Computed values

With PET-OMat-S (machine-learned potential), we obtain for Mo2RhAg (Pmmm) (on the lattice of Mo2RhNi) (remark: without LO-TO splitting) a highest zone-center phonon of 262 cm⁻¹.
With PET-MAD-S 1.6 (machine-learned potential), we obtain for CaGa4P4S (R3m) (remark: without LO-TO splitting) a highest zone-center phonon of 393 cm⁻¹.
Calculations on ordered In0.5Al0.5P (I-42d) (under biaxial strain of -3% in the (001) plane) with GFN1-xTB (tight binding) (remark: without LO-TO splitting) yield a highest zone-center phonon of 429 cm⁻¹.
With r2SCAN, we obtain for Cs2RbTlCl4 (I4/mmm) (under uniaxial strain of +2% in the [001] direction, other dimensions fixed) (remark: without LO-TO splitting) a highest zone-center phonon of 134 cm⁻¹.
With SevenNet-0 (machine-learned potential), we obtain for PtNiGeSi (Pmc2_1) (remark: without LO-TO splitting) a highest zone-center phonon of 344 cm⁻¹.
With HSE06, we obtain for Pd2PtAu (P4/mmm) (on the lattice of Pd2CoAu) (remark: without LO-TO splitting) a highest zone-center phonon of 216 cm⁻¹.
Calculations on Y2S2BrI (Pmm2) with PET-OMat-S+D3(BJ) (machine-learned potential) (remark: without LO-TO splitting) yield a highest zone-center phonon of 310 cm⁻¹.
Calculations on NaRa2O6Br (Fm-3m) (-1.5% biaxial strain in the (001) plane) with r2SCAN (remark: without LO-TO splitting) yield a highest zone-center phonon of 635 cm⁻¹.
Calculations on TlAgSe (P4/nmm) with LDA (remark: without LO-TO splitting) yield a highest zone-center phonon of 151 cm⁻¹.
With PBEsol, we obtain for BaPt2Zn2 (I4/mmm) (shear strain of +3.38% between the [100] and [001] directions) (remark: without LO-TO splitting) a highest zone-center phonon of 175 cm⁻¹.
With r2SCAN, we obtain for RbCu2VS4 (Ama2) (remark: without LO-TO splitting) a highest zone-center phonon of 484 cm⁻¹.
Calculations on B19 WIr (biaxially strained by -2.25% in the (010) plane, cell otherwise fixed) with PBEsol (remark: without LO-TO splitting) yield a highest zone-center phonon of 216 cm⁻¹.
Calculations on RuWP2 (P63/mmc) with PBEsol (remark: without LO-TO splitting) yield a highest zone-center phonon of 411 cm⁻¹.
With PBEsol, we obtain for NiPtAl2 (P4/mmm) (on the lattice of RuPtAl2) (remark: without LO-TO splitting) a highest zone-center phonon of 318 cm⁻¹.
Calculations on CaInSiH (P3m1) (fixed CaInGeH cell) with HSE06 (remark: without LO-TO splitting) yield a highest zone-center phonon of 1140 cm⁻¹.
With PET-OMat-S (machine-learned potential), we obtain for hexagonal Fe3Sn ([1-100] axis strained uniaxially by +1%) (remark: without LO-TO splitting) a highest zone-center phonon of 265 cm⁻¹.
With HISS, we obtain for Ge2Sn4SiC (Amm2) ([100] axis strained uniaxially by +1.6%) (remark: without LO-TO splitting) a highest zone-center phonon of 540 cm⁻¹.
With r2SCAN, we obtain for Ag5Al (P4/mmm) (remark: without LO-TO splitting) a highest zone-center phonon of 243 cm⁻¹.
With HSE06, we obtain for kesterite silver zinc tin sulfide (remark: without LO-TO splitting) a highest zone-center phonon of 346 cm⁻¹.
Calculations on Mg3PCl3 (Pm) with HSE06 (remark: without LO-TO splitting) yield a highest zone-center phonon of 434 cm⁻¹.
Calculations on PdCuGa2 (Fm-3m) with SevenNet-0 (machine-learned potential) (remark: without LO-TO splitting) yield a highest zone-center phonon of 147 cm⁻¹.
Calculations on In2SnO5 (Cmcm) with PBEsol (remark: without LO-TO splitting) yield a highest zone-center phonon of 733 cm⁻¹.
Calculations on Al5PBi2Sb2 (R3m) (under biaxial strain of -0.8% in the (0001) plane) with PBEsol (remark: without LO-TO splitting) yield a highest zone-center phonon of 409 cm⁻¹.
Calculations on YLu3Sb2Se2 (Cm) with r2SCAN (remark: without LO-TO splitting) yield a highest zone-center phonon of 183 cm⁻¹.